Compound; System; Theory; Remark; Result
am-InGaZnO4 with a surface OH concentration of 6.9 per nm²; "Mg atom (in HMgO; bonded to O, and to 3 O of the surface) of the adsorbed product of the step O-Mg(C5H5)* + H2O → O-Mg(OH)* + CpH (earlier: MgCp2 binds at O-H and loses Cp as CpH), coverage 0.86 per nm²"; HSE06 ΔSCF on r2SCAN+rVV10 geometries; "its lab check passed, but had no case like this; one small patch, and a learned potential made the glass; the surface is metastable, as it has a lower form; its calibration, in a metal, may not carry over; the product may have lower forms"; Mg 2p3/2 XPS peak position on a binding-energy scale zeroed at the adsorbate-free surface's vacuum level and calibrated with one measured line 55.87 eV
dissociation of adsorbed (CH3)3CNH into adsorbed (CH3)3CN and H on Mo(110); -; RPBE//rev-vdW-DF2; not checked against measurements; reaction energy with each species adsorbed separately -1.04 eV
unpassivated silicon (100) in the p(2×2) tilted-dimer structure; "I atom (bonded to Hf; one of 2 alike) of intact adsorbed HfI4, coverage 0.85 per nm²"; r2SCAN+rVV10; -; "bonded I–Hf distance 2.74 angstrom; z coordinate relative to the highest non-hydrogen atom of the slab without adsorbate 3.6 angstrom"
AlN in the flat-layer P6_3/mmc-type hexagonal structure (planarity imposed), with Ca on 8.33% and V on 4.17% of cation sites; stress-free, one quasi-random Al42Ca4V2N48 cell; r2SCAN; not checked against measurements; "cell length a 3.347 angstrom; cell length c 4.232 angstrom"
(101)-oriented α-cristobalite SiO2 with single ≡Si–OH groups at a surface concentration of 4.9 nm⁻²; reaction O-H* + RuO4 → O-RuO3(OH)*, 1.63 nm² cell, gas at 10 Pa; transition-state theory on optB88-vdW//r2SCAN+rVV10; r2SCAN+rVV10 missed its lab check on sticking probabilities; "Arrhenius activation energy Ea with the adsorbed state as initial state, T = 250 °C 1.16 eV; common logarithm of the forward reaction rate coefficient (per second, from the adsorbed state) at 250 °C 0.6; log10(k_rev/s⁻¹) at 250 °C 11.0; log10(r_fwd / s⁻¹) per site at 250 °C, reverse reaction neglected -6.7"
an isolated pair of neutral Zr and Ba atoms; lowest electronic state found, head-on collision, by centre-of-mass energy; scalar-relativistic ωB97M-V; not checked against measurements; "distance of closest approach at 1 eV 2.239 angstrom; distance of closest approach at 3 eV 2.077 angstrom; distance of closest approach at 10 eV 1.839 angstrom; distance of closest approach at 30 eV 1.573 angstrom; distance of closest approach at 100 eV 1.264 angstrom; distance of closest approach at 300 eV 0.978 angstrom"
amorphous Al2O3 with 7.2 OH per nm²; "reaction O-H* + MoCl5 → O-MoCl4* + HCl at a full inhibitor layer of pyrrole (bound by pyrrole + OH* → C4H4N* + H2O; 2.7 per nm²), less one molecule per cell,, 1.11 nm² cell"; r2SCAN+rVV10; "an unconfirmed saddle; one patch of a glass that a learned potential made; the slab has a lower form"; "transition-state H–Cl distance (reacting atoms) 1.41 angstrom; transition-state Mo–O distance (reacting atoms) 1.94 angstrom; transition-state O–H distance (reacting atoms) 1.42 angstrom; transition-state Mo–Cl distance (reacting atoms) 2.80 angstrom"
freestanding (011)-oriented HfO2 thin film 12 cation layers thick, cut from the ferroelectric orthorhombic Pca2_1 phase; polar axis c, with 3 H2O taken up on each face and 1 × (H⁺ taken off on the positive face and H⁺ added on the negative face) per 37 Å² cell; r2SCAN on r2SCAN+rVV10 geometries; not checked against measurements; "surface energy per unit area (mean of both faces, relative to the crystal and free H2O at 0 K) -0.16 J/m^2; E − E_ref (ref.: bulk monoclinic P21/c with isolated H2O at 0 K) 31.0 meV per cation; E_rel of the parent crystal (reference: bulk monoclinic P21/c) 61.7 meV per cation; energy change per cell on H2O uptake, relative to the bare film (negative if favourable) -10.596 eV"